Computed values

When the reaction Ru(PhEt)(chd)* → Ru(cyclo[CH2CHCHCHCHCH])(PhEt)* + H* on Ru(10-15) precovered with 5.9 NH per nm² (1.69 nm² cell, PhEt: ethylbenzene, chd: 1,3-cyclohexadiene) is calculated with harmonic transition-state theory on rev-vdW-DF2 (remark: this method missed its lab check on clean surfaces' barriers; a bond is so stretched that an adsorbate may be little more than its pieces; the layer rearranges into a higher form than its reference, and a lower one may exist; an adsorbate's ring lies on the surface, and has nearly left its metal; it may split as it lands; the barrier may be far too high, as the path may not begin at the reactant's lowest pose; the search may have missed a lower arrangement of the layer; the barrier may be too low, as DFT didn't follow the whole path; may be too fast, as any rise to the separated fragments isn't counted), the log10 of the rate constant of the forward reaction in s⁻¹ at 200 °C is 6.8, the log10 of the rate constant of the forward reaction in s⁻¹ at 300 °C is 7.8 and the log10 of the rate constant of the forward reaction in s⁻¹ at 400 °C is 8.6. We ran harmonic transition-state theory on r²SCAN+rVV10//rev-vdW-DF2 on the reaction Co(tmeda)Cl2* → Co(CH3N(CH2)CH2CH2N(CH3)CH3)Cl2* + H* on Si-terminated CoSi2(111) precovered with 2.7 N(CH3)2 per nm² (1.49 nm² cell, tmeda: tetramethylethylenediamine) (remark: the same calculation in rev-vdW-DF2 missed its lab check on clean surfaces' barriers; may be too fast, as any rise to the separated fragments isn't counted; further bonds break past the saddle) and found that its log10(reaction probability per collision from the gas) at 300 °C, site blocking by the layer ignored is -9.2. When a surface Ti atom (bonded to 5 O, and to S of the adsorbate; 0.8 Å below the adsorbate-free surface's top heavy atom) beside intact adsorbed MeSH on clean anatase TiO2(101) surface (coverage 0.86 per nm²) is calculated with r²SCAN on r²SCAN+rVV10 geometries, the Bader atomic charge q(Ti) in the electronic ground state is 2.26 e and the QTAIM charge of Ti in the presence of the core hole, including the hole's charge is 2.05 e. When Al on Hf's site next to Lu on Hf's site in monoclinic HfO2 in P21/c (charge -1, spin 1/2, about C1 symmetry, nucleus: Al with 6 O at 1.85 to 2.16 Å, part of the defect, 1.89 Å from the atom with the most spin) is calculated with DD-PBE0 on HSE06 geometries (remark: this charge is never the stable one), the ²⁷Al quadrupolar coupling constant is -3.30 MHz and the net unpaired spin inside the atomic Voronoi polyhedron is -0.005 electrons. We ran PBEsol at r²SCAN's lattice on the point defect Na_Ga in alpha-gallium nitride (charge -2, C3v symmetry, local vibrational mode: the highest of 7, mostly of atoms other than the defect's Na, 2-fold degenerate) (remark: may lie within the host's longitudinal optical band) and found that its ω_harm is 762 cm^-1. When a bilayer of HfSSe (S-Hf-Se from the bottom) on HfSe2 in AbC CaB stacking (sites lettered from the bottom, anions in capitals, strained to a common lattice) is calculated with optB86b-vdW (remark: not checked against measurements), the electrostatic potential step Δφ across the slab (vacuum above minus below) is -30.6 mV. When an individual Ti adatom on Au(111) at +1.5% (tensile) in-plane biaxial strain is calculated with transition-state theory on PBEsol with r²SCAN+rVV10's prefactor (remark: not checked against measurements; only a scale, as the barrier is under 3 kT), the single-path hopping rate in the most favourable direction at 250 °C is 3.2e+11 s⁻¹ and the single-path hopping rate in the most favourable direction at 400 °C is 5.4e+11 s⁻¹. When the gas-phase dissociative electron attachment e⁻ + LaEt2(OH) → LaEt(OH)⁻ + C2H5 is calculated with B2GP-PLYP-D3(BJ)//ωB97X-D3(BJ) (remark: not checked against measurements), the thermodynamic threshold energy at 0 K is 1.92 eV. We ran HSE06 ΔSCF on a Ge atom (bonded to 3 Si at 2.39 to 2.47 Å; 2.1 Å from the defect's centre; 7.4 Å into the Si0.75Ge0.25 from the interface) at a Ge vacancy (charge -1; spin moment 1 μB; 6.3 Å into the Si0.75Ge0.25 from the interface) in a stack of SiO2 on Si0.75Ge0.25(001) strained to Si (remark: atoms' shifts narrowly missed their lab check; one small model of the interface; the alloy is an ordered stand-in; the mean of any spin-split line) and found that its Ge 2p XPS chemical shift relative to the average binding energy inside defect-free Si0.75Ge0.25 is -0.84 eV. We ran HSE06 ΔSCF on r²SCAN+rVV10 geometries on a surface Ge atom (bonded to 3 Ge, and to S of the adsorbate; 0.7 Å below the adsorbate-free surface's top heavy atom) beside reacted SF4 (split into F2S (on Ge) and 2 × F (on Ge)) on Ge(100)-p(2×2) (clean, buckled dimers) (coverage 0.78 per nm²) (remark: its lab check passed, but had no case like this; a 3p hole stands in for the 3d one; other products may be lower) and found that its Ge 3d5/2 BE (vs. E_vac of the adsorbate-free surface, one-point calibration to experiment) is 34.56 eV and its ΔBE(Ge 3d5/2) vs. the substrate peak is 0.74 eV. When Sn on Si's site next to Zr on Si's site in alpha-quartz SiO2 in P3221 (in its lowest form at each charge) is calculated with HSE06 (remark: the pair may not be bound; not checked against measurements), the formation energy change ΔE_form of the defect in charge state 0 for a -1.5% hydrostatic change in cell volume is 111 meV, the formation energy change ΔE_form of the defect in charge state 0 for a +1.5% hydrostatic change in cell volume is -102 meV, the strain-induced shift in formation energy under -2% in-plane biaxial strain on (001), charge state q = 0 is 290 meV, the strain-induced shift in formation energy under +2% in-plane biaxial strain on (001), charge state q = 0 is -268 meV, the E_form(ε = -1%) − E_form(ε = 0), uniaxial σ ∥ [100], q = 0, lowest-energy orientation is 32 meV and the E_form(ε = +1%) − E_form(ε = 0), uniaxial σ ∥ [100], q = 0, lowest-energy orientation is -100 meV. When an O vacancy (charge 0; 4.2 Å into the amorphous HfO2 from the interface; nearest its centre are Hf at 2.0 Å, O at 2.1 Å and Hf at 2.1 Å) in a stack of amorphous HfO2 on monolayer MoS2 is calculated with PBEsol on HSE06+D3(BJ) geometries (remark: atoms' shifts narrowly missed their lab check; one small model of the interface), the defect-induced initial-state Hf 4f CLS of a single atom at 2.0 Å from the centre of the defect is 0.23 eV, the defect-induced initial-state O 1s CLS of a single atom at 2.1 Å from the centre of the defect is 0.48 eV, the defect-induced initial-state Hf 4f CLS of a single atom at 2.1 Å from the centre of the defect is -0.10 eV, the defect-induced initial-state Hf 4f CLS of a single atom at 2.3 Å from the centre of the defect is 0.11 eV, the defect-induced initial-state O 1s CLS of a single atom at 2.4 Å from the centre of the defect is 0.30 eV and the defect-induced initial-state O 1s CLS of a single atom at 2.9 Å from the centre of the defect is 0.13 eV. We ran LAK on r²SCAN geometries on a Ga atom (bonded to 4 O at 1.82 to 1.97 Å) in amorphous oxide with a metal composition of In:Ga:Zn = 5:1:6 (defect-free, quenched sample 6) (remark: such values missed their lab check; a learned potential made the glass) and found that its C_Q(⁷¹Ga) is 25.4 MHz. We ran RPBE on r²SCAN geometries on the point defect Mn_Re in rhenium in P63/mmc (remark: not checked against measurements) and found that its E_sol(Mn) vs. bulk Mn is 0.29 eV. When B_Be–H_i in wurtzite beryllium oxide in P63mc (charge -4, C1 symmetry, local vibrational mode: the highest of 2, mainly a stretch of B-H) is calculated with r²SCAN (remark: the structure may be metastable in r2SCAN), the ω_harm is 2886 cm^-1, the harmonic wavenumber with deuterium substituted for the hydrogen atom of the defect is 2117 cm^-1 and the harmonic vibrational frequency with the defect's ¹¹B replaced by ¹⁰B is 2896 cm^-1. When gaseous Sn(OH)2Cl2 is calculated with ωB97X-D3(BJ), the net dipole moment is 0.49 D. When Y on Al's site next to Zn on Al's site in alpha-Al2O3 in R-3c (charge +1, spin 1, about C1 symmetry, nucleus: O with 4 Al at 1.88 to 2.04 Å, 2.45 Å from the atom with the most spin) is calculated with HSE06, the ¹⁷O isotropic hyperfine coupling constant is -11.1 MHz, the ¹⁷O anisotropic hfi parameter (A∥ − a)/2 is -12.9 MHz, the ¹⁷O CQ is -1.13 MHz, the quadrupole asymmetry parameter is 0.73, the net unpaired spin inside the atomic Voronoi polyhedron is 0.147 electrons and the spin-up minus spin-down s occupation in the atom's PAW sphere is 0.004 electrons. When an O atom (bonded to 4 Zn at 1.96 to 2.01 Å) in amorphous ternary oxide containing gallium and zinc in a mole ratio of 1 to 5 (defect-free, quenched sample 5) is calculated with LAK on r²SCAN geometries (remark: such values missed their lab check; a learned potential made the glass), the C_Q(¹⁷O) is 0.97 MHz. We ran r²SCAN on cleavage through a sheet of Pt on Rh sites in the (111) plane of Rh in Fm-3m (4.0 Pt per nm² or 1 per 4 primitive cells of the plane, neutral cell, cut between atomic planes 2.19 Å apart) (remark: r2SCAN probably overstates the clean faces' magnetism) and found that its cleavage stress σ at an opening of 0.25 Å (unrelaxed) is 28.7 GPa, its cleavage stress σ at an opening of 0.45 Å (unrelaxed) is 33.2 GPa, its cleavage stress σ at an opening of 0.65 Å (unrelaxed) is 31.0 GPa, its cleavage stress σ at an opening of 0.9 Å (unrelaxed) is 25.3 GPa, its cleavage stress σ at an opening of 1.4 Å (unrelaxed) is 13.8 GPa and its cleavage stress σ at an opening of 2.2 Å (unrelaxed) is 4.42 GPa. When a C atom (in C5H7O2, which has no bond to the surface; bonded to O and 2 C; one of 2 alike) of reacted acetylacetone (enol) (split into C5H7O2 (with no bond to the surface) and H (on O)) on OH-terminated MgO(111) with a bridging OH density of 13.1 nm⁻² (coverage 1.09 per nm²) is calculated with r²SCAN on r²SCAN+rVV10 geometries (remark: other products may be lower), the Bader atomic charge q(C) in the electronic ground state is 0.81 e. When Cl_O–Mg_Zr in monoclinic zirconia in P21/c (in its lowest form at each charge) is calculated with DD-r²SCAN (remark: the supercell may bias an open shell's anisotropy; unreliable, as a carrier is only weakly bound; not checked against measurements), the formation energy shift per percent of tensile biaxial (001) strain, q = -2, at EF = EV is -193 meV/% and the strain derivative of the defect formation energy under uniaxial tension along [100], charge state -2, Fermi level at the VBM is -132 meV/%. We ran binary-encounter-Bethe (BEB) theory on G0W0 levels//ωB97X-D3(BJ) on gaseous Si(NCO)4 (name: tetrakis(isocyanato)silane) (remark: this method missed its lab check) and found that its total electron-impact ionization cross section at the peak is 19.8 Å². When gaseous B(SH)2 (name: bis(sulfanyl)boron) is calculated with G0W0@ωB97X-D3(BJ)//ωB97X-D3(BJ) (remark: not checked against measurements), the negative of the energy of occupied level 1 relative to vacuum, counted from the highest, degenerate levels grouped is 8.3 eV, the negative of the energy of occupied level 2 relative to vacuum, counted from the highest, degenerate levels grouped is 10.1 eV, the negative of the energy of occupied level 3 relative to vacuum, counted from the highest, degenerate levels grouped is 11.6 eV, the negative of the energy of occupied level 4 relative to vacuum, counted from the highest, degenerate levels grouped is 12.5 eV, the negative of the energy of occupied level 5 relative to vacuum, counted from the highest, degenerate levels grouped is 12.8 eV and the negative of the energy of occupied level 6 relative to vacuum, counted from the highest, degenerate levels grouped is 13.3 eV. When Se_Si–Te_Si in diamond cubic silicon in Fd-3m (net spin 0 μB at charge +2 and 1 μB at charge +1) is calculated with HISS (remark: such barriers missed their lab check, and real ones can be far lower), the Eb (Marcus), electron capture, q = +2 is 0.88 eV.